Simulation summary

compound; case; functional; remark; result
a-GaZnO (Ga:Zn = 5:1); "O atom (bonded to 3 Ga; 3.75 Å from the defect) at an O vacancy (charge 0; the missing O was bonded to 2 Ga and 1 Zn; nearest metals Ga at 1.6 Å, Ga at 1.7 Å, Zn at 2.6 Å, Ga at 3.0 Å and Ga at 3.3 Å)"; r2SCAN; "such values missed their lab check; a learned potential made the glass"; "¹⁷O quadrupole coupling constant (C_Q) 5.50 MHz; EFG tensor asymmetry 0.20"
a-InGaO (In:Ga = 1:5); "O atom (bonded to 1 In and 2 Ga; 2.90 Å from the defect) at an O vacancy holding two H (charge +2; as one H on metal and a hydroxyl; the missing O was bonded to 1 In and 2 Ga; nearest metals Ga at 1.8 Å, Ga at 1.9 Å, In at 2.5 Å, Ga at 3.2 Å and Ga at 3.6 Å)"; HSE06 on r2SCAN geometries; "such values missed their lab check; a learned potential made the glass"; ¹⁷O quadrupole coupling constant (C_Q) 5.61 MHz
amorphous Ga-Zn oxide (Ga:Zn = 1:5); "O atom (bonded to 1 Ga and 3 Zn; 2.44 Å from the defect) at an O vacancy holding one H (charge -1; as H on metal; the missing O was bonded to 5 Zn; nearest metals Zn at 2.0 Å, Zn at 2.0 Å, Zn at 2.2 Å, Zn at 2.4 Å and Zn at 2.5 Å)"; LAK on r2SCAN geometries; "such values missed their lab check; a learned potential made the glass; it may ionize in a larger cell; metals trap two of the electrons, and in HSE06 such forms are almost never as stable as charge +1"; ¹⁷O quadrupole coupling constant (C_Q) -3.17 MHz
In-Ga-Zn oxide (amorphous, 2:3:1 metal atomic ratio); "O atom (bonded to 1 In and 2 Ga; 2.96 Å from the defect) at an O vacancy holding two H (charge +2; as one H on metal and a hydroxyl; the missing O was bonded to 1 In and 2 Ga; nearest metals Ga at 1.9 Å, In at 1.9 Å, Ga at 3.1 Å, Ga at 3.2 Å and Ga at 3.6 Å)"; HSE06 on r2SCAN geometries; "such values missed their lab check; a learned potential made the glass; includes a lasting rearrangement of the glass"; ¹⁷O quadrupole coupling constant (C_Q) 5.88 MHz
amorphous In-Ga-Zn oxide (In:Ga:Zn = 1:3:6); O atom (bonded to 2 Ga and 1 Zn at 1.81 to 1.97 Å), defect-free, quenched sample 7; r2SCAN with semicore states; "such values missed their lab check; a learned potential made the glass"; ¹⁷O quadrupole coupling constant (C_Q) 4.65 MHz
a-InZnO (In:Zn = 2:1); "O atom (bonded to 3 In; 3.31 Å from the defect) at interstitial H (charge +1; as a hydroxyl; nearest metals In at 2.6 Å, In at 2.7 Å, In at 2.7 Å, Zn at 2.8 Å and In at 2.9 Å)"; r2SCAN; "such values missed their lab check; a learned potential made the glass; includes a lasting rearrangement of the glass"; "¹⁷O quadrupole coupling constant (C_Q) 6.07 MHz; EFG tensor asymmetry 0.62"
amorphous Ga2O3; "O atom (bonded to 3 Ga; to 2 Ga without the defect; 3.76 Å from the defect) at an O vacancy (charge +2; the missing O was bonded to 3 Ga; nearest metals Ga at 1.9 Å, Ga at 2.4 Å, Ga at 2.7 Å, Ga at 3.0 Å and Ga at 3.2 Å)"; r2SCAN; "such values missed their lab check; a learned potential made the glass"; "¹⁷O quadrupole coupling constant (C_Q) 6.09 MHz; EFG tensor asymmetry 0.64"
a-InZnO (In:Zn = 5:1); "O atom (bonded to 4 In; 3.92 Å from the defect) at an O vacancy with one H 2.8 Å away (charge -1; as H on metal; the missing O was bonded to 2 In and 1 Zn; the metals nearest to the vacant site are In at 1.8 Å, Zn at 1.9 Å, In at 2.5 Å, Zn at 2.7 Å and In at 3.6 Å)"; HSE06 on r2SCAN geometries; "such values missed their lab check; a learned potential made the glass; it may ionize in a larger cell; metals trap two of the electrons, and in HSE06 such forms are almost never as stable as charge +1"; ¹⁷O quadrupole coupling constant (C_Q) -4.51 MHz
amorphous In-Zn oxide (In:Zn = 1:2); "O atom (bonded to 1 In and 3 Zn; 3.41 Å from the defect) at an O vacancy holding one H (charge +1; as H on metal; the missing O was bonded to 2 In and 1 Zn; nearest metals Zn at 1.8 Å, In at 2.0 Å, In at 2.3 Å, In at 3.2 Å and Zn at 3.5 Å)"; LAK on r2SCAN geometries; "such values missed their lab check; a learned potential made the glass"; ¹⁷O quadrupole coupling constant (C_Q) 2.07 MHz
amorphous In-Ga oxide (In:Ga = 2:1); "O atom (bonded to 1 In and 2 Ga; 3.51 Å from the defect) at an O vacancy (charge +2; the missing O was bonded to 3 In; nearest metals In at 2.2 Å, In at 2.3 Å, In at 2.5 Å, In at 3.4 Å and In at 3.4 Å)"; HSE06 on r2SCAN geometries; "such values missed their lab check; a learned potential made the glass; the sign means little, as η is near 1"; ¹⁷O quadrupole coupling constant (C_Q) -4.95 MHz
a-GaZnO (Ga:Zn = 1:1); "O atom (bonded to 2 Ga and 2 Zn; 2.73 Å from the defect) at an O vacancy (charge +2; the missing O was bonded to 4 Zn; nearest metals Zn at 1.8 Å, Zn at 2.1 Å, Zn at 2.4 Å, Zn at 2.5 Å and Ga at 3.0 Å)"; HSE06 on r2SCAN geometries; "such values missed their lab check; a learned potential made the glass"; ¹⁷O quadrupole coupling constant (C_Q) 3.22 MHz
In-Ga-Zn oxide (amorphous, 3:2:1 metal atomic ratio); "O atom (bonded to 2 In and 1 Ga; 3.03 Å from the defect) at interstitial H (charge -1; as a hydroxyl; nearest metals Ga at 2.3 Å, In at 2.5 Å, Ga at 2.5 Å, In at 2.6 Å and In at 2.9 Å)"; HSE06 on r2SCAN geometries; "such values missed their lab check; a learned potential made the glass; metals trap two of the electrons, and in HSE06 such forms are almost never as stable as charge +1; includes a lasting rearrangement of the glass"; ¹⁷O quadrupole coupling constant (C_Q) 5.54 MHz
amorphous In-Ga-Zn oxide (In:Ga:Zn = 1:4:1); "O atom (bonded to 3 Ga; 3.48 Å from the defect) at an O vacancy holding two H (charge +2; as one H on metal and a hydroxyl; the missing O was bonded to 2 Ga and 1 Zn; nearest metals Ga at 1.9 Å, Ga at 2.2 Å, Zn at 2.6 Å, Ga at 3.0 Å and Ga at 3.6 Å)"; LAK on r2SCAN geometries; "such values missed their lab check; a learned potential made the glass"; ¹⁷O quadrupole coupling constant (C_Q) 5.10 MHz
In-Ga-Zn oxide (amorphous, 3:1:1 metal atomic ratio); "O atom (bonded to 3 In and 1 Zn; 3.87 Å from the defect) at an O vacancy (charge 0; the missing O was bonded to 4 In; nearest metals In at 1.9 Å, In at 2.3 Å, In at 2.6 Å, In at 2.6 Å and In at 2.8 Å)"; HSE06 on r2SCAN geometries; "such values missed their lab check; a learned potential made the glass; it may ionize in a larger cell"; ¹⁷O quadrupole coupling constant (C_Q) 3.69 MHz
amorphous In-Ga-Zn oxide (In:Ga:Zn = 1:2:1); "O atom (bonded to 2 Ga and 1 Zn; 3.68 Å from the defect) at an O vacancy (charge +2; the missing O was bonded to 1 In and 2 Ga; nearest metals Ga at 2.1 Å, Ga at 2.3 Å, In at 3.2 Å, In at 3.4 Å and Ga at 3.5 Å)"; HSE06 on r2SCAN geometries; "such values missed their lab check; a learned potential made the glass; the structure isn't a minimum in HSE06; includes a lasting rearrangement of the glass"; ¹⁷O quadrupole coupling constant (C_Q) 4.19 MHz
In-Ga-Zn oxide (amorphous, 2:1:3 metal atomic ratio); "O atom (bonded to 2 In and 2 Ga; 3.26 Å from the defect) at an O vacancy holding one H (charge -1; as H on metal; the missing O was bonded to 1 In and 3 Zn; nearest metals Zn at 2.0 Å, Zn at 2.2 Å, In at 2.2 Å, Zn at 2.4 Å and Zn at 3.2 Å)"; r2SCAN; "such values missed their lab check; a learned potential made the glass; it may ionize in a larger cell; metals trap two of the electrons, and in HSE06 such forms are almost never as stable as charge +1"; "¹⁷O quadrupole coupling constant (C_Q) 3.07 MHz; EFG tensor asymmetry 0.42"
a-InGaO (In:Ga = 1:1); "O atom (bonded to 2 In and 1 Ga; 2.75 Å from the defect) at an O vacancy holding one H (charge +1; as H on metal; the missing O was bonded to 3 In and 1 Ga; nearest metals In at 2.0 Å, In at 2.1 Å, Ga at 2.4 Å, In at 2.6 Å and In at 3.8 Å)"; HSE06 on r2SCAN geometries; "such values missed their lab check; a learned potential made the glass"; ¹⁷O quadrupole coupling constant (C_Q) 5.12 MHz
amorphous In2O3; "O atom (bonded to 4 In; 3.35 Å from the defect) at interstitial H (charge -1; as a hydroxyl; nearest metals In at 2.3 Å, In at 2.7 Å, In at 2.7 Å, In at 2.8 Å and In at 3.1 Å)"; HSE06 on r2SCAN geometries; "such values missed their lab check; a learned potential made the glass; it may ionize in a larger cell; metals trap two of the electrons, and in HSE06 such forms are almost never as stable as charge +1; includes a lasting rearrangement of the glass; the sign means little, as η is near 1"; ¹⁷O quadrupole coupling constant (C_Q) 2.70 MHz
a-InGaO (In:Ga = 1:2); "O atom (bonded to 3 Ga; 1.91 Å from the defect) at an O vacancy (charge +2; the missing O was bonded to 1 In and 2 Ga; nearest metals Ga at 2.1 Å, Ga at 2.2 Å, In at 2.9 Å, In at 3.3 Å and Ga at 3.4 Å)"; HSE06 on r2SCAN geometries; "such values missed their lab check; a learned potential made the glass"; ¹⁷O quadrupole coupling constant (C_Q) -3.50 MHz
a-GaZnO (Ga:Zn = 2:1); "O atom (bonded to 3 Ga; 2.73 Å from the defect) at an O vacancy holding one H (charge +1; as H on metal; the missing O was bonded to 3 Ga; nearest metals Ga at 1.8 Å, Ga at 1.9 Å, Ga at 2.8 Å, Ga at 3.5 Å and Ga at 3.7 Å)"; LAK on r2SCAN geometries; "such values missed their lab check; a learned potential made the glass; includes a lasting rearrangement of the glass"; ¹⁷O quadrupole coupling constant (C_Q) 6.08 MHz
a-InZnO (In:Zn = 1:5); "O atom (bonded to 4 Zn; 2.90 Å from the defect) at interstitial H (charge -1; as H on metal; nearest metals Zn at 1.6 Å, Zn at 1.9 Å, Zn at 2.1 Å, Zn at 3.0 Å and Zn at 3.1 Å)"; LAK on r2SCAN geometries; "such values missed their lab check; a learned potential made the glass; usually not the lowest form at this charge"; ¹⁷O quadrupole coupling constant (C_Q) -1.81 MHz
In-Ga-Zn oxide (amorphous, 2:1:1 metal atomic ratio); O atom (bonded to 3 In and 1 Ga at 2.02 to 2.29 Å), melt-quench model no. 8, without defects; r2SCAN with semicore states; "such values missed their lab check; a learned potential made the glass; the sign means little, as η is near 1"; ¹⁷O quadrupole coupling constant (C_Q) 2.09 MHz
In-Ga-Zn oxide (amorphous, 1:1:4 metal atomic ratio); "O atom (bonded to 3 Zn; 3.50 Å from the defect) at an O vacancy with one H 2.9 Å away (charge -1; as H on metal; the missing O was bonded to 4 Zn; the metals nearest to the vacant site are Zn at 1.1 Å, Zn at 1.6 Å, Zn at 2.2 Å, Zn at 3.2 Å and Zn at 3.3 Å)"; r2SCAN; "such values missed their lab check; a learned potential made the glass; metals trap two of the electrons, and in HSE06 such forms are almost never as stable as charge +1; includes a lasting rearrangement of the glass"; "¹⁷O quadrupole coupling constant (C_Q) 4.22 MHz; EFG tensor asymmetry 0.38"
low-density amorphous InGaZnO4 (4.75 g/cm³); "O atom (bonded to 2 Ga and 1 Zn; 2.56 Å from the defect) at an O vacancy holding one H (charge -1; as H on metal; the missing O was bonded to 2 In, 1 Ga and 1 Zn; nearest metals In at 1.7 Å, Ga at 2.0 Å, In at 2.4 Å, Zn at 2.7 Å and Zn at 3.4 Å)"; r2SCAN; "such values missed their lab check; a learned potential made the glass; it may ionize in a larger cell; metals trap two of the electrons, and in HSE06 such forms are almost never as stable as charge +1"; "¹⁷O quadrupole coupling constant (C_Q) 4.09 MHz; EFG tensor asymmetry 0.59"